Task: estimate the DFT-r2SCAN result for a Pb-for-Al substitution (Pb_Al) (site 2 of 5) in Al7AuLa2 (P4mm) (1/28 substitution).
Answer: energy of substitution 0.95 eV

Task: estimate the HISS+SOC result for As2BaCa (P-6m2).
Answer: theoretical energy gap 0.63 eV

Q: What does DFT-HSE06 give for a neutral Ir vacancy (next to 12 Ir) in ZrIr7 (Fm-3m) (32-atom cell)?
A: The mean density of states in a window of roughly ±0.4 eV centred on EF is 0.500 states/eV per atom.

Task: estimate the PET-OMAD-S+D3(BJ) (machine-learned potential) result for Ba2MgH6 (P-3m1).
Answer: ΔHf -0.56 eV/atom